Calculated properties

HSE06 on r2SCAN geometries predicts that an O atom (bonded to 2 In and 2 Zn; 3.97 Å from the defect) at interstitial H (charge +1; as a hydroxyl; nearest metals In at 2.6 Å, In at 2.7 Å, In at 2.8 Å, Zn at 3.0 Å and In at 3.1 Å) in amorphous In-Zn oxide (In:Zn = 1:1) (remark: such values missed their lab check; a learned potential made the glass) has a C_Q(¹⁷O) of 3.30 MHz.
DFT (r2SCAN) gives O-site N near the a-HfO2/a-InGa3Zn2O8 interface (a-InGa3Zn2O8 side, 2.3 Å from interface 1, local coordination 2 Ga + 1 In) (remark: one site in one model; a metastable level in HSE06; the glass itself may hold the carrier; includes a wider rearrangement of the stack; not converged with the cell's size; its depth differs with its charge; the same calculation in HSE06 missed its lab check) an ε(+4/+3) − E_VBM, a-InGa3Zn2O8 of 1.49 eV and an ε(+4/0) − E_VBM, a-InGa3Zn2O8 of 1.32 eV.
DFT (r2SCAN) predicts that a complex of silicon incorporated on the gallium sublattice and the nitrogen self-interstitial (Si_Ga–N_i) in gallium nitride (GaN) (energetically preferred configuration in each charge state) (remark: not checked against measurements) has a relaxation volume in charge state 0 of 6.9 Å³, a biaxial strain coefficient of the formation energy, (001) plane, tensile strain positive, charge state q = 0 of -110 meV/%, a strain sensitivity of the defect formation energy under [100] uniaxial tensile stress, signed minimum over orientations (q = 0) of -69 meV/% and a maximum ∂E_form/∂ε over orientations, uniaxial tension along [100] with lateral relaxation, charge state 0 of 26 meV/%.
DD-PBE0 on HSE06 geometries gives F on O's site next to a vacancy of O in hexagonal La2O3 (P-3m1) (charge -2, spin 3/2, on the O site with 6 La at a mean 2.73 Å and the O site with 4 La at a mean 2.39 Å, about Cs symmetry, nucleus: La with 6 O at 2.41 to 2.86 Å, 3.69 Å from the atom with the most spin) (remark: hardly checked against measurements for such a metal; the ground state is unsure; the orbital term is left out, and may be large; the isotropic part lacks core polarization) an A_iso(¹³⁹La) of -19.3 MHz and an anisotropic ¹³⁹La hyperfine coupling constant b (A∥ = a + 2b) of 0.71 MHz.
HSE06 on r2SCAN geometries gives an O atom (bonded to 4 Zn; 3.53 Å from the defect) at an O vacancy holding two H (charge +2; as one H on metal and a hydroxyl; the missing O was bonded to 1 Ga and 3 Zn; nearest metals Ga at 1.8 Å, Zn at 1.9 Å, Zn at 2.5 Å, Ga at 3.2 Å and Zn at 3.2 Å) in amorphous gallium zinc oxide with an atomic Ga:Zn ratio of 1:5 (remark: such values missed their lab check; a learned potential made the glass) a C_Q(¹⁷O) of 2.29 MHz.
rev-vdW-DF2 on r2SCAN+rVV10 geometries gives one Fe atom on free-standing monolayer 1H-MoSe2 with a vacancy of one Mo and all its six Se neighbours (remark: not checked against measurements; the empty opening is metastable; a trap on the path costs more to leave; assumes that the spin changes freely; leaving the opening costs more) an out-of-plane migration barrier through the layer from the landing site of 0.12 eV.
LAK on r2SCAN geometries gives a Zn atom (bonded to 4 O at 1.89 to 2.10 Å) (the lower in coupling of 2 such) in amorphous phase of In-Ga-Zn-O with 1:3:6 cation stoichiometry (non-defective cell, melt-quench realization 8) (remark: such values missed their lab check; a learned potential made the glass) a ⁶⁷Zn quadrupole coupling constant (C_Q) of -19.1 MHz.
r2SCAN+rVV10 gives rock salt AlN with Ca on 4.17% of the cation sites and Sn on 4.17% of the cation sites (stress-free, one quasi-random Al44Ca2Sn2N48 cell) (remark: not checked against measurements) an a of 4.103 Å.
DFT (r2SCAN) gives the oxygen vacancy (V_O) close to the interface of ZnO(11-20) with amorphous Al2O3 (depth 2.4 Å in ZnO from interface 2, 4 Zn nearest neighbours) (remark: one site in one model; not converged with the cell's size; the same calculation in HSE06 missed its lab check) a (+2/0) charge transition level above the VBM of ZnO of 0.99 eV.
r2SCAN+rVV10 predicts that the band of the antisymmetric Si-C stretch of CH3 bonded to Si (mixed with the rock of CH3 bonded to Si; 2 modes per cell) at the reacting site after the step Si-H* + SiMe3(NMe2) → Si-SiMe3* + HNMe2 on Si(111), with one H on each top Si atom (1.2 nm² cell) (remark: the product may have lower forms) has an intensity-weighted centroid of the harmonic frequencies of 689 cm-1 and a harmonic wavenumber with deuterium substituted for hydrogen of 542 cm-1.
HSE06 on r2SCAN geometries gives an O atom (neighbours Zn at 1.89 Å (which has 3 O), Zn at 1.95 Å (4 O), Zn at 1.97 Å (5 O), In at 2.14 Å (5 O); 2.17 Å from the defect) at an O vacancy (charge 0; the missing O was bonded to 1 In and 3 Zn; nearest metals In at 1.7 Å, Zn at 1.8 Å, Zn at 2.1 Å, Zn at 2.5 Å and In at 3.3 Å) in amorphous indium zinc oxide with an atomic In:Zn ratio of 1:3 (remark: such values missed their lab check; a learned potential made the glass; it may ionize in a larger cell) a C_Q(¹⁷O) of -2.24 MHz and an asymmetry parameter of the nuclear quadrupole interaction of 0.34.
DFT (r2SCAN) gives the recoil ejection of TiF from the surface of fluorinated anatase TiO2(001), with 4.7 terminal F per nm² (TiF launched as a whole along the outward normal, its Ti having 4 bonds to surface O and lying 1.45 Å below the outermost atom, 1.28 nm² surface cell, T = 0 K) (remark: not checked against measurements) an energy required to fully detach neutral TiF without re-optimisation of either fragment of 16.64 eV.
dielectric-dependent range-separated hybrid r2SCAN gives Bi-substituted h-BN monolayer with an adjacent V_N, Bi on the B sublattice, free-standing (remark: such values missed their lab check) a (0/+) defect level above the top of the valence band of 2.90 eV, an absolute (+1/0) transition level (vacuum level = 0) of -4.95 eV, a (-/0) defect level above the top of the valence band of 5.07 eV and an absolute (0/-1) transition level (vacuum level = 0) of -2.78 eV.
rev-vdW-DF2//r2SCAN+rVV10 gives the reaction Fe(CH3)2* + F* + Al(CH3)3(g) → Fe(CH3)3* + AlF(CH3)2(g) at a top Fe atom (originally bonded to 5 F) on (01-12) FeF3 at the fivefold site (surface area of 1.33 nm² per cell) (remark: not checked against measurements; a state may be metastable; its electronic state is in doubt) a reaction energy of ligand uptake of -0.90 eV.
transition-state theory on RPBE//r2SCAN+rVV10 predicts that the reaction O-H* + O-POCl2* → (O)2POCl* + HCl (later ligand exchange; following O-H* + POCl3 → O-POCl2* + HCl; the grafted P is bonded to one O of the surface) on amorphous SiO2 with 4.1 OH per nm² (1.45 nm² cell) (remark: r2SCAN+rVV10 missed its lab check on barriers; one patch of a glass that a learned potential made) has a log k (base 10, s⁻¹), 100 °C of -14.8, a log k (base 10, s⁻¹), 200 °C of -9.2, a log k (base 10, s⁻¹), 300 °C of -5.6 and a log k (base 10, s⁻¹), 400 °C of -3.1.
r2SCAN on r2SCAN+rVV10 geometries predicts that a Cl atom (in ClHInO; bonded to In; accepting an H bond from O) of the adsorbed product of the step O-InCl2* + H2O → O-InCl(OH)* + HCl (earlier: InCl3 monomer binds at O-H and loses Cl as HCl) on a-InGaZnO4 functionalized with OH at 6.9 groups/nm² (0.86 nm⁻² coverage) (remark: one small patch, and a learned potential made the glass; the surface is metastable, as it has a lower form; the product may have lower forms) has a Q_Bader of Cl (ground state) of -0.62 e, a QTAIM charge of Cl in the presence of the core hole, including the hole's charge of 0.09 e and a change in adsorbate Bader electron population from the ground state to the core-hole state (overestimates electron transfer) of 0.26.